DFT results

When a Zn atom (bonded to 5 O; 3.40 Å from the defect) at interstitial H (charge +1; as a hydroxyl; nearest metals Zn at 2.6 Å, Ga at 2.7 Å, Zn at 2.8 Å, Zn at 2.8 Å and In at 2.9 Å) in amorphous In-Ga-Zn oxide (In:Ga:Zn = 5:1:6) is calculated with r2SCAN meta-GGA (remark: not checked against measurements; a learned potential made the glass; without the cell's charged background, about 0.2 eV higher per unit of positive charge; with the core hole its sign may differ), the initial-state Zn 1s core-level binding energy shift relative to the Zn average in the defect-free film is -0.28 eV and the Zn 1s binding energy shift in the initial-state approximation, relative to the same atom without the defect is 0.09 eV.
When an O atom (neighbours Ga at 1.86 Å (which has 4 O), Ga at 1.89 Å (3 O), Ga at 1.97 Å (4 O); 2.46 Å from the defect) at an O vacancy (charge +1; the missing O was bonded to 2 Ga and 2 Zn; nearest metals Ga at 1.8 Å, Ga at 2.0 Å, Zn at 2.5 Å, Zn at 2.5 Å and Zn at 2.8 Å) in amorphous GaZnO_x (Ga/Zn = 2/1) is calculated with r2SCAN meta-GGA (remark: a learned potential made the glass; this form is never the stable one in HSE06), the s-orbital spin population in the atom's PAW sphere is 0.018 electrons and the p component of the local spin magnetization in the PAW sphere is 0.052 electrons.
We ran transition-state theory on optB88-vdW//r²SCAN+rVV10 on the reaction [C2H3O2]* + Hf(OtBu)4 → OtBu* + [C2H3O2]Hf(OtBu)3 (Hf(OtBu)4 = tetrakis(tert-butoxo)hafnium) at a full inhibitor layer of acetic acid (bound by AcOH + OH* → C2H3O2* + H2O; 3.4 per nm²), less one molecule per cell, on a-SiO2 with an OH site density of 4.1 sites/nm² (cell footprint 1.45 nm², gas pressure set to 10 Pa) (remark: not checked against measurements; one patch of a glass that a learned potential made; the slab has a lower form; with estimated vibrations) and found that its log10 of the net turnover frequency in s⁻¹ at 150 °C, neglecting competing reactions is 0.1, its log10 of the net turnover frequency in s⁻¹ at 250 °C, neglecting competing reactions is -1.1 and its log10 of the net turnover frequency in s⁻¹ at 350 °C, neglecting competing reactions is -1.9.
When 2-atom titanium cluster on the (0001) surface of titanium (lowest-energy geometry found, no chemical reaction with the support) is calculated with GGA-PBEsol (remark: the same calculation in r2SCAN+rVV10 missed its lab check; includes a change of the slab's own moment; the program warned about an electronic state; the slab's magnetism may be an artefact), the energy gain per atom on clustering of isolated adatoms (positive if clustering is favorable) is 0.14 eV, the ΔE for detaching one adatom to infinite separation on the surface is 0.28 eV, the E/atom above the bulk metal is 0.60 eV and the cohesive energy per atom of the adsorbed cluster, including its bonding to the surface, vs. free atoms (positive = bound) is 5.23 eV.
When TiO2 (anatase, 8 f.u.) with Gd on 1 of the Ti sites and 1 H in interstitial positions (most stable of the configurations tested, unstressed, P1 space group, axes in the ideal anatase setting with a ≤ b) is calculated with GGA-PBEsol (remark: the same calculation in PBEsol on the r2SCAN+rVV10 structure missed its lab check), the high-frequency dielectric constant along a is 5.90, the optical dielectric constant along the b axis is 6.23 and the ε∞ along c is 5.65.
When bcc Mo Σ5 (210)[001] symmetrical tilt grain boundary with Mg impurity (substitutional solute on the Mo sublattice at the boundary plane, 0.89 nm²/solute) is calculated with r2SCAN meta-GGA (remark: this method missed its lab check), the energy change on moving the solute from a substitutional site in bulk Mo to the segregation site is 0.03 eV.
We ran rev-vdW-DF2 on atomic P on the Si-terminated C54-TiSi2(111) surface (axes a < b < c, 1.5 P atoms/nm², most stable site) (remark: the clean surface is partly reconstructed) and found that its height of the phosphorus atom over the uppermost atoms of the pristine surface is 0.77 Å, its distance from the phosphorus atom to its nearest silicon neighbor is 2.26 Å, its distance from the phosphorus atom to its nearest titanium neighbor is 2.62 Å and its Bader effective charge of P is -1.14 e.
We ran PBE0-D3(BJ)//ωB97X-D3(BJ) on the removal of one oxygen atom from an isolated CF3O molecule to leave CF3 (parent molecule: trifluoromethoxy radical) (remark: not checked against measurements) and found that its bond dissociation energy D_0 is 4.17 eV.
When Rh (Fm-3m) (in biaxial tension in (111), equal strains in the plane, free along its normal) is calculated with r2SCAN meta-GGA (remark: run without spin, though a magnetic state lies lower at the highest stress; past the first instability in r2SCAN), the in-plane normal stress component parallel to [1-10] at the stress maximum (positive if tensile) is 33.5 GPa, the in-plane normal stress perpendicular to [1-10] at maximum stress (tension positive) is 33.5 GPa, the shortest Rh–Rh bond length at peak stress among bonds present in the unstrained crystal is 2.68 Å and the d_max(Rh–Rh) at peak stress over the neighbour pairs of the undeformed lattice is 3.06 Å.
When an O atom (bonded to 1 In, 1 Ga and 1 Zn; 2.79 Å from the defect) at an O vacancy (charge +2; the missing O was bonded to 1 In, 1 Ga and 2 Zn; nearest metals Zn at 2.1 Å, Zn at 2.2 Å, Ga at 2.2 Å, In at 2.3 Å and Ga at 2.9 Å) in amorphous InGaZnO4 generated with a cooling rate of 3 K/ps is calculated with r2SCAN meta-GGA (remark: such values missed their lab check; a learned potential made the glass), the ¹⁷O quadrupolar coupling constant C_Q is 6.02 MHz and the ηQ is 0.44.
We ran scalar-relativistic r²SCAN on an isolated neutral Be–Co atom pair (pair potential normalized to the Coulomb repulsion of the bare nuclei, lowest electronic state obtained) (remark: not checked against measurements; r2SCAN's free Co atom has a configuration that isn't the lowest in CCSD(T)) and found that its screening function at r = 0.6 Å is 0.0516, its screening function at r = 0.7 Å is 0.0336, its screening function at r = 0.8 Å is 0.0217, its screening function at r = 0.9 Å is 0.0143, its screening function at r = 1 Å is 0.00974 and its screening function at r = 1.1 Å is 0.00624.
When substitutional sulfur paired with substitutional nitrogen in germanium (Ge) (at the measured lattice, charge +1, C3v symmetry, atom: the defect's S, with 3 Ge as neighbours) is calculated with r2SCAN meta-GGA, the highest local vibrational mode (LVM) frequency with only this atom allowed to move is 253 cm⁻¹, the Einstein wavenumber along the intermediate principal axis (all other atoms fixed) is 253 cm⁻¹ and the Einstein wavenumber along the softest principal axis (all other atoms fixed) is 197 cm⁻¹.
We ran CCSD(T)//ωB97X-D3(BJ) on the dipolar dissociation (DD) channel e⁻ + SnH3(NCO) → H⁻ + [SnH2(NCO)]⁺ + e⁻ (gas phase) (remark: not checked against measurements) and found that its thermodynamic threshold (T = 0 K) is 10.24 eV.
We ran LAK on r²SCAN geometries on a Ga atom (bonded to 4 O; 2.86 Å from the defect) at an O vacancy (charge +2; the missing O was bonded to 1 Ga and 2 Zn; nearest metals Zn at 2.5 Å, Zn at 2.5 Å, Ga at 2.9 Å, Ga at 3.1 Å and Ga at 3.4 Å) in amorphous GaZnO_x (Ga/Zn = 1/2) (remark: such values missed their lab check; a learned potential made the glass; includes a lasting rearrangement of the glass) and found that its ⁷¹Ga NMR quadrupolar coupling parameter C_Q is -33.3 MHz.
When CH2CH2CH2C* → CHCH2CH2C* + H* on Ir(211) is calculated with rev-vdW-DF2, the length of the breaking C-H bond in the transition state is 1.53 Å, the absolute value of the transition-state imaginary frequency, frozen slab is 761 cm⁻¹, the net atomic Bader charges summed over the adsorbate in the transition state is -0.37 e and the zero-point energy correction to the forward activation energy is -0.10 eV.
When antipolar orthorhombic (Pbca) Hf0.5Zr0.5O2 with Si on 6.25% of the cation sites (clamped to the polar phase's (111) plane at -3% biaxial strain, in its own lowest orientation, one quasi-random Hf15Zr15Si2O64 cell) is calculated with r²SCAN+rVV10, the average Bader charge of Si is 3.28 e, the average Bader charge of Hf is 2.72 e, the average Bader charge of Zr is 2.69 e and the average Bader charge of O is -1.37 e.